Simulation summary

HSE06 predicts that Sn_Al in rhombohedral LuAlB2O6 in R-3, rhombohedral (1 in every 4 substituted) has a calculated largest eigenvalue gap in the neighborhood of the Fermi level of 3.976 eV, a calculated gap between the highest occupied and lowest unoccupied levels of 1.129 eV, a cell spin magnetic moment of 1 μ_B and a maximum spin magnetic moment on a single atom of 0.281 μ_B.
CAM-B3LYP gives Zn_Au in monoclinic LaAuO3 (lanthanum gold oxide) in P2_1/m, monoclinic (1 in every 6 substituted) (remark: doubtful) a calculated largest eigenvalue gap in the neighborhood of the Fermi level of 3.884 eV.
PBEsol gives Pb_Y in perovskite LaYO3 (1 in every 8 substituted) a calculated largest eigenvalue gap in the neighborhood of the Fermi level of 2.117 eV and a calculated gap between the highest occupied and lowest unoccupied levels of 0.000 eV.
HSE06 predicts that rhombohedral Sb2Te3 in R-3m has a calculated largest eigenvalue gap in the neighborhood of the Fermi level of 0.442 eV and a calculated gap between the highest occupied and lowest unoccupied levels of 0.442 eV. Measurements on it find a band gap of 0.3 eV (tetradymite, 298 K).